Task: estimate the GGA-PBE result for CsCl-type TlI.
Answer: magnetic moment per atom 0.00 Bohr magnetons per atom

Q: What does r²SCAN give for NaLu5C2O4 [Cmmm]?
A: The magnetic moment per atom is 0.00 Bohr magnetons per atom.

Q: What does r²SCAN+rVV10 give for orthorhombic CsPbBr₃?
A: The magnetic moment per atom is 0.00 Bohr magnetons per atom.

Q: What does r²SCAN give for LiF [Fm3̄m]?
A: The magnetic moment per atom is 0.00 Bohr magnetons per atom.

Task: estimate the r²SCAN result for LuMn6GaSn5 [P-6m2].
Answer: magnetic moment per atom 0.00 Bohr magnetons per atom

Task: estimate the r²SCAN+rVV10 result for Gd₂CICl [P3m1] (remark: the magnetic order is undecided).
Answer: magnetic moment per atom 0.00 Bohr magnetons per atom

Q: What does GGA-PBE give for rock-salt HgS [Fm3̄m]?
A: The magnetic moment per atom is 0.00 Bohr magnetons per atom.

Q: What does r²SCAN+rVV10 give for Na₂AgBi [Cmme]?
A: The magnetic moment per atom is 0.00 Bohr magnetons per atom.